First-principles data

We ran DFT-r2SCAN on cubic Pt3Al (-1.5% uniaxial strain along [111]) and found that its volume is 14.6 Å³ per atom.
When Ba2H2O2ClBr (P3m1, trigonal) is calculated with SCAN0, the volume is 22.5 Å³ per atom.
When KNa2VO4 (I-42m, tetragonal) (at 2.5 GPa) is calculated with DFT-r2SCAN, the volume is 14.2 Å³ per atom.
When LiCu2VSe3S (Cm, monoclinic) is calculated with DFT (LDA), the volume is 21.1 Å³ per atom.
When SbGa3Se4TeS (Cm, monoclinic) is calculated with DFT-HSE06, the volume is 28.8 Å³ per atom.
When RuAl5 (P2/m, monoclinic) is calculated with WC, the volume is 15.1 Å³ per atom.
We ran DFT-PBEsol on RbKGaF5 (Pmmm, orthorhombic) and found that its volume is 17.8 Å³ per atom.
We ran DFT-PBEsol on RbCdYF6 (P312) and found that its volume is 19.9 Å³ per atom.